[DFT-r2SCAN] Zr3TiO8 in C222 (remark: doubtful: it includes the strain energy of another functional's geometry): formation energy from the elements = -3.6 eV/atom
[revTPSS] GaIn4P5 in Imm2, at 0.5 GPa: mean atomic volume = 25 Å3/atom